DFT results

With LDA, we obtain for Mo2Ti3Nb4 (P-3m1, trigonal) (using the Nb4W3Mo2 cell parameters) a D(E) averaged from about 0.2 eV below to about 0.2 eV above E_F of 1.470 states/eV per atom.

Calculations on MoTi4 (I4/m, tetragonal) with r2SCAN yield a D(E) averaged from about 0.2 eV below to about 0.2 eV above E_F of 1.491 states/eV per atom.

Calculations on Al5P2As2Bi (R3m, rhombohedral) ((0001) in-plane biaxial strain of -1.5%) with MS0 yield a D(E) averaged from about 0.2 eV below to about 0.2 eV above E_F of 0.064 states/eV per atom.

With r2SCAN+rVV10, we obtain for LaPtCu2 (R3m) (on the lattice of LaNiCu2) a D(E) averaged from about 0.2 eV below to about 0.2 eV above E_F of 0.395 states/eV per atom and an avg. Fermi velocity v_F of 4.819 10⁵ m/s.

With LDA, we obtain for YC (Cmcm) a D(E) averaged from about 0.2 eV below to about 0.2 eV above E_F of 0.436 states/eV per atom and an avg. Fermi velocity v_F of 4.790 10⁵ m/s.

Calculations on MgTiZn (P4/nmm) with r2SCAN+SOC yield a D(E) averaged from about 0.2 eV below to about 0.2 eV above E_F of 0.595 states/eV per atom.

Calculations on AlRh3 (P6_3/mmc, hexagonal) (using the Rh3In cell parameters) with LDA yield a D(E) averaged from about 0.2 eV below to about 0.2 eV above E_F of 0.890 states/eV per atom.

Calculations on TiSnTaSe6 (P3m1) (+2% biaxial strain in the (10-10) plane) with revTPSS yield a D(E) averaged from about 0.2 eV below to about 0.2 eV above E_F of 0.350 states/eV per atom.